Ba3SrCa2Mo2O12 (space group P-4m2, #115) / HSE06 / computed band-gap energy: 3.4 eV
Li3AuBi (space group P2_1/m, #11) / r2SCAN / compression modulus: 37 GPa
Rb2CN2 (space group C2/m), (010) surface / r2SCAN / γ_surf: 0.2 J/m2
Al4SiC4 (space group Pnma, #62) / G0W0@r2SCAN, before the exciton / computed fundamental gap from G0W0 without electron–hole interaction: 2.33 eV
Ni6AlSn (space group P4/mmm, #123), compare: elements / LDA / computed Kohn–Sham gap in the local-density approximation (LDA): 0.00 eV
Sr2Ca2P2O (space group I4/mmm, #139) / r2SCAN / formation energy: -1.7 eV/atom
MnCo3Ga4 (space group P4/mmm, #123), j: 0.4, double counting: fixed, bands: pbesol, kelvin: 600 / PBEsol+DMFT at 600 K with J = 0.4 eV and a fixed double counting / proportion of states on the magnetic ions at the poorer edge of the DMFT band gap, defined as 0 if the gap is absent or set by a broad band: 0.00 %
Sr2Cu4Zn5 (space group Fmmm) / r2SCAN / formation energy: -0.1 eV/atom
Ba2GaSbS5 (space group Pnma, #62), (210) facet / r2SCAN+rVV10 / γ_surf: 0.4 J/m2
GaAlAsP (space group Cc, #9) / AFQMC on cohesion (with the RPA's size correction) / cohesive energy from auxiliary-field quantum Monte Carlo: 3.82 eV/atom / fraction of the cohesive energy due to electron correlation: 43 %
TiSn2O6 (space group P4_2/mnm, #136) / r2SCAN / D_calc: 6.10 g/cc / E_compound − E_competing phases: 33 meV atom⁻¹ / energy of cohesion: 5.46 eV/atom
BiInTe (space group Pnma, #62) / AMSET (on r2SCAN's bands) / μ_n in the cell: 369.5 cm² V⁻¹ s⁻¹ / hole mobility in the cell: 112.6 cm² V⁻¹ s⁻¹